According to HSE06 hybrid DFT, V_O with NH added near the Al2O3/Si(001) interface (depth 0.2 Å into a-Al2O3 above interface 1, the upper Si(001) face) (remark: one site in one model; not checked against measurements) has a binding energy (positive if bound) relative to a free NH radical (charge 0 before and after) of 5.33 eV, a binding energy (positive if bound) relative to a free NH radical (Fermi level at the VBM of Si) of 5.33 eV, a binding energy (positive if bound) relative to a free NH radical (Fermi level at mid-gap of Si) of 5.33 eV and a binding energy (positive if bound) relative to a free NH radical (Fermi level at the CBM of Si) of 5.33 eV. According to HSE06 hybrid DFT, V_O with NH added near the interface of o-HfO2(100) on a-SiO2 (offset 0.7 Å from interface no. 1 toward the interior of the orthorhombic HfO2) (remark: one site in one model; not checked against measurements) has a binding energy (positive if bound) relative to a free NH radical (charge +1 before and after) of 3.69 eV, a binding energy (positive if bound) relative to a free NH radical (charge 0 before and after) of 6.59 eV and a binding energy (positive if bound) relative to a free NH radical (Fermi level at the CBM of orthorhombic HfO2) of 6.59 eV.